Computed values

wurtzite AlN in #186, O–Ti defect pair (O_N–Ti_Al), charge 0, spin 1, about Cs symmetry, nucleus: Al with 4 N at 1.85 to 1.92 Å, 2.98 Å from the atom with the most spin, mean of 2 alike; HSE06; ²⁷Al quadrupolar coupling constant: 1.95 MHz; EFG asymmetry parameter η: 0.17; spin density integrated over the atom's Voronoi cell: 0.013 electrons; s-orbital spin population in the atom's PAW sphere: 0.001 electrons; d contribution to the site's PAW-sphere spin magnetisation: 0.003 electrons